| Formula | Case | Functional | Remark | Quadrupole coupling C_Q of ¹¹⁵In [MHz] |
|---|---|---|---|---|
| amorphous phase of InGaZnO4 (3 K/ps quench) | In atom (bonded to 5 O; 2.78 Å from the defect) at interstitial H (charge +1; as a hydroxyl; nearest metals Zn at 2.4 Å, Zn at 2.5 Å, In at 2.6 Å, In at 2.8 Å and Ga at 3.3 Å) | HSE06 on r2SCAN geometries | such values missed their lab check, which had only other elements; a learned potential made the glass | 331 |